DFT results

When the reaction SbH3(g) → SbH2* + H* (dissociative adsorption; SbH2 goes to the In atom and H to the P atom) at two bonded surface atoms (bare In and bare P) on clean InP(110) slab (1.47 nm² surface cell) is calculated with r2SCAN+rVV10, the length of the new Sb-In bond in the product is 2.82 Å and the length of the new H-P bond in the product is 1.42 Å.